crystal, case, theory, remark, result
non-crystalline Ga-Zn oxide of metal composition Ga:Zn = 1:1, interstitial H (charge -1; with two electrons trapped on metals), DFT-r2SCAN, not checked against measurements; a learned potential made the glass; with the core hole its sign may differ; some sites may ionize in a larger cell; most sites include a lasting rearrangement of the glass, "scatter (1σ) of the initial-state O 1s binding-energy shift (among 33 sites, each averaged over the O other than a hydroxyl's within 4 Å of the defect, relative to the same atoms without it) 0.10 eV"
amorphous In-Ga-Zn oxide (In:Ga:Zn = 3:1:2), O vacancy holding one H (charge +1), DFT-r2SCAN, not checked against measurements; a learned potential made the glass; with the core hole its sign may differ; some sites aren't minima in HSE06; some sites include a lasting rearrangement of the glass, "scatter (1σ) of the initial-state O 1s binding-energy shift (among 21 sites, each averaged over the O within 4 Å of the defect, relative to the same atoms without it) 0.10 eV"